With r2SCAN meta-GGA, we obtain for Zr2Pt9Au (P4/mmm) a states at the Fermi level per eV per atom of its element (Zr 4d) of 0.23, a states at the Fermi level per eV per atom of its element (Pt 5d) of 0.67 and a states at the Fermi level per eV per atom of its element (Au 5d) of 0.26. With r2SCAN meta-GGA, we obtain for ScTi2SnC (P4/mmm) a resistivity times mean free path along worst axis of 31.9 ×10⁻¹⁶ Ω m² and a spin polarisation of current of -13 %. Calculations on Li3AmBr6 (C2) with r2SCAN+rVV10 yield an electrons per atom (filled shells, Am 6d) of 1.9, an electrons per atom (filled shells, Am 5f) of 6.3, a band centre from the valence band top (filled shells, Am 5f) of -0.78 eV, an electrons per atom (filled shells, Br 4p) of 5.5 and a band centre from the valence band top (filled shells, Br 4p) of -2.21 eV. Calculations on Sr2Ca3Zn2 (C2/m) with r2SCAN meta-GGA yield an energy of formation of -0.12 eV per atom. With r2SCAN+rVV10, we obtain for Fr2SnPo3 (C2/m) a calculated least direct gap of 0.72 eV, a calculated band gap with spin-orbit coupling of 0.26 eV and a calculated least direct gap with spin-orbit coupling of 0.49 eV. With r2SCAN meta-GGA, we obtain for YZn4 (I4/mmm) an interband ε2 (0.5 eV) of 48, an interband ε2 (0.75 eV) of 46, an interband ε2 (1 eV) of 29, an interband ε2 (1.25 eV) of 19, an interband ε2 (1.5 eV) of 11 and an interband ε2 (2 eV) of 6.9. Calculations on Cu3Au4Ga (Cmmm) with r2SCAN meta-GGA yield a resistivity times mean free path along worst axis of 16.5 ×10⁻¹⁶ Ω m². Calculations on AgNi(SO4)2 (C2/m) with r2SCAN+U yield a mean Bader basin volume (Ag) of 15.7 Å³, a mean Bader basin volume (Ni) of 8.7 Å³, a mean Bader basin volume (S) of 3.5 Å³ and a mean Bader basin volume (O) of 14.0 Å³.